Simulation summary

| Formula | Symmetry | System | Functional | Result |
|---|---|---|---|---|
| Pb2IBr2Cl | Pmc2_1, no. 26 | - | r2SCAN+rVV10, averaged at 300 K | average hole effective mass 0.76 m0 |
| ScHfNi2H6 | Amm2 | - | r2SCAN meta-GGA | mass per unit volume 7.48 g/cm³; E_hull (compound itself excluded from the hull) -4 meV per atom; cohesion energy 3.85 eV per atom; DOS(EF) 0.31 per eV per atom |
| HfTiMoB2 | Amm2 | - | r2SCAN meta-GGA | atomic volume 12 Å³/atom |
| AgNbCl6 (silver niobium chloride) | R3, no. 146 | - | r2SCAN+rVV10 | calculated energy band gap 1.7 eV |
| HgPO3Cl | P2_1, no. 4 | - | r2SCAN+rVV10 | formation enthalpy -1.6 eV per atom |
| CsMgBr3 | Pm-3m | - | r2SCAN+rVV10 | calculated energy band gap 3.5 eV |
| monoclinic yttrium niobate | - | - | a calculation of effective masses (r2SCAN on HSE06's structure, without spin-orbit coupling) | mh* along the lightest direction 1.30 m0; mh* along the heaviest direction 6.14 m0; energy separation to the next band at the valence band maximum 0.36 eV; minimum interband spacing to the next-higher band over near-edge electron states 0.00 eV; minimum splitting between the top two valence bands near the VBM 0.15 eV; energy separation between the CBM and the opposite-spin conduction band edge 0.00 eV |
| SrAu2Al2 | I4/mmm | element: Au | PBEsol, harmonic | lowest zone-centre optic phonon wavenumber calculated with PBEsol (negative when imaginary) 71 cm⁻¹; highest zone-centre vibrational frequency in PBEsol neglecting LO–TO splitting 280 cm⁻¹; PBEsol frequency of the softest cell-doubling mode (negative values denote imaginary modes) 46 cm⁻¹; largest imaginary phonon frequency from PBEsol (shown as negative, 0 if none) 0 cm⁻¹; PBEsol highest phonon frequency ω_max 297 cm⁻¹; average phonon frequency (PBEsol) 150 cm⁻¹ |